Calculated properties

1. orthorhombic Si4C3Ge (space group Amm2), point defect Sn(Ge), 1 in 4: PBEsol DOS near EF (about ±0.4 eV) 0.125 states/eV per atom